Simulation summary

At the HSE06 level, orthorhombic V$_2$Ir$_2$Ge$_9$ in Imm2 shows a net moment of 0.0 μB per atom.

According to r2SCAN, rhombohedral Sc$_2$Tc$_3$Si in R$\bar{3}$m has a net moment of 0.0 μB per atom.

At the r2SCAN level, tetragonal Mg$_2$ZnAs$_2$ in I4$_1$/acd shows a net moment of 0.0 μB per atom.

At the HSE06 level, orthorhombic ZnThN$_2$ in Pnma shows a net moment of 0.0 μB per atom.

According to r2SCAN, orthorhombic Ca$_3$Al$_4$ in Immm has a net moment of 0.0 μB per atom.

According to HSE06, monoclinic LiSc(OCN)$_2$(OH)$_2$ in Cm has a net moment of 0.0 μB per atom.

According to r2SCAN, orthorhombic Cu$_4$Te$_3$ in Pmmn has a net moment of 0.0 μB per atom.

According to PBEsol, monoclinic Ca$_3$Cr$_2$O$_8$ in C2/c has a net moment of 0.2 μB per atom.

According to r2SCAN, TiNb2W2C5 in R-3m has a net moment of 0.0 μB per atom.

According to r2SCAN, MgSc2S4 in Fd-3m has a net moment of 0.0 μB per atom.

At the r²SCAN+rVV10 level, Li2MgSe2 in P3m1 shows a net moment of 0.0 μB per atom.

At the r2SCAN level, triclinic Cu$_3$In$_9$Se$_{14}$ in P1 shows a net moment of 0.0 μB per atom.

According to r2SCAN, rhombohedral ScMg$_9$N$_2$ in R3m has a net moment of 0.0 μB per atom.

According to r²SCAN+rVV10, rhombohedral PbHfS$_3$ in R3c has a net moment of 0.0 μB per atom.

At the r2SCAN level, orthorhombic Mg$_2$HgSe$_3$ in Imm2 shows a net moment of 0.0 μB per atom.

At the r²SCAN+rVV10 level, trigonal ordered Mg$_{0.2}$Zn$_{0.8}$Te in P3m1 shows a net moment of 0.0 μB per atom.

At the r²SCAN+rVV10 level, cubic VRhGe in F$\bar{4}$3m shows a net moment of 0.0 μB per atom.

At the r2SCAN level, Rh3Sn2Si in P-62m shows a net moment of 0.0 μB per atom.

According to PBEsol, MgZr3N4 in P63/mmc has a net moment of 0.0 μB per atom.

At the r2SCAN level, tetragonal Cs$_3$CuZnTe$_2$I$_2$ in I$\bar{4}$m2 shows a net moment of 0.0 μB per atom.

According to r2SCAN, orthorhombic ZnGa$_2$GeN$_4$ in Pmn2$_1$ has a net moment of 0.0 μB per atom.

At the HSE06 level, orthorhombic TeO$_2$ in Fdd2 shows a net moment of 0.0 μB per atom.

According to r2SCAN, YNiAl4Si2 in R-3m has a net moment of 0.0 μB per atom.

At the r2SCAN level, tetragonal LaNiBC in P4/nmm shows a net moment of 0.0 μB per atom.